Computed values

At the HSE06 hybrid DFT level, a substitutional gadolinium impurity at the gallium site (Gd_Ga) in ordered Ga0.25Al0.75P (No. 215) (an ordered alloy) shows a nearest-neighbour Gd–P distance, charge state 0 of 2.65 Å and an off-center distance of the Gd dopant, charge state 0 of 0.04 Å.